formula & symmetry & system & method & remark & threshold defect concentration (lowering the lattice thermal conductivity at 300 K by 10%) [cm⁻³] & threshold defect concentration (lowering the lattice thermal conductivity at 300 K by 50%) [cm⁻³] \\
\hline
β-Ga2O3 & C2/m & Au on Ga's site, octahedral Ga site, charge +2, no free-carrier scattering, averaged over directions & HSE06 (partly with r²SCAN force constants) + T-matrix and Boltzmann transport & the same calculation in r2SCAN missed its lab check on dopants that give free carriers; the defect's scattering is probably a little low & 6.6e+19 & 9.9e+20 \\